First-principles data

crystal	space group	method	theoretical energy band gap [eV]
Hg₂O₄S	P2/c	HSE06+D3	3.4
BaIr₂P₂	I4/mmm	r2SCAN meta-GGA	0.0
AlBr₆Na₃	R3̄	HSE06 hybrid DFT	4.7
NP-LaPdSn	-	GGA-PBEsol	0.0